Calculated properties

adsorbed molybdenum cluster of 2 atoms on clean TaC(100), best structure from the search, no reaction with the substrate by PBEsol (remark: the same calculation in r2SCAN+rVV10 missed its lab check) => binding energy per atom relative to isolated adatoms (positive = bound) 1.14 eV, dissociation energy for loss of one atom as an isolated adatom 2.27 eV, E_form per atom (vs. bulk metal) 1.99 eV, average binding energy per atom of the supported cluster, free-atom reference (positive = bound) 5.13 eV
gaseous CoF2(OH), name: difluoro(hydroxo)cobalt by binary-encounter-Bethe (BEB) theory on Hartree-Fock orbitals with an ωB97M-V threshold (remark: not checked against measurements; Hartree-Fock's electronic state may differ from DFT's) => maximum of the total ionization cross section σ_ion(E) for electron collisions 6.12 Å², E(σ_max) for electron-impact ionization 118 eV